Simulation summary

Calculations on the Sc-vacancy pair (ScMg–VMg) in MgO (charge +1, spin 1, about C2v symmetry, nucleus: Mg with 6 O at 2.00 to 2.23 Å, 2.23 Å from the atom with the most spin, mean of 2 alike) with HSE (remark: HSE06, which gave the structure, may spread the hole too far; the isotropic part lacks core polarization) yield a principal ²⁵Mg hyperfine value (smallest in size) of 2.01 MHz, a principal ²⁵Mg hyperfine value (middle in size) of 3.22 MHz and a principal ²⁵Mg hyperfine value (largest in size) of 3.22 MHz.